First-principles data

SevenNet-0 (machine-learned potential) predicts that the (11-20) surface of Y2CS (P63/mmc) (9.2 Å film) has a γ_surf of 1.38 J m-2.
HSE gives a (11-20)-oriented Ni2AgAl3 surface (P3m1) (6.9 Å thick film) (remark: doubtful: it includes the strain energy of another functional's geometry) a γ_surf of 1.34 J m-2.
r2SCAN+SOC gives a (110)-oriented La4Sc surface (I4/mmm) (5.1 Å thick film) a γ_surf of 0.79 J m-2.
r2SCAN+D3(BJ)+SOC gives a (001)-oriented LaPdIn2 surface (Cmcm) (7.5 Å thick film) (remark: doubtful: it includes the strain energy of another functional's geometry) a γ_surf of 1.33 J m-2.